Computed values

Task: estimate the PBEsol result for a lanthanum–vacancy defect pair (LaB–VB) in cubic AsB in No. 216 (in the lowest form on its migration path) (remark: not checked against measurements).
Answer: relaxation volume for q = -3, E_F at the VBM 25.4 Å^3 and relaxation volume (charge state -3, electron reservoir at the CBM) 28.8 Å^3

Task: estimate the DD-r2SCAN result for an aluminum–tungsten defect pair (AlZr–WHf) in HfO₄Zr in No. 7 (an ordered alloy, in its lowest form at each charge) (remark: not checked against measurements).
Answer: relaxation volume for q = -1, E_F at the VBM -4.8 Å^3 and relaxation volume (charge state -1, electron reservoir at the CBM) -7.0 Å^3

Q: What does r2SCAN give for S bound to the Zr vacancy in Si₂Zr in No. 63 (S next to 2 Si and 5 Zr, host Si displaced off the lattice sites) (remark: rough, from a coarse k-mesh)?
A: The defect relaxation volume is 2.2 Å^3.

Task: estimate the r2SCAN result for a carbon–sulfur defect pair (CO–SO) in quartz (O₂Si) in No. 154 (in its lowest form at each charge) (remark: not checked against measurements).
Answer: relaxation volume for q = +1, E_F at the VBM 7.1 Å^3 and relaxation volume (charge state +1, electron reservoir at the CBM) 22.1 Å^3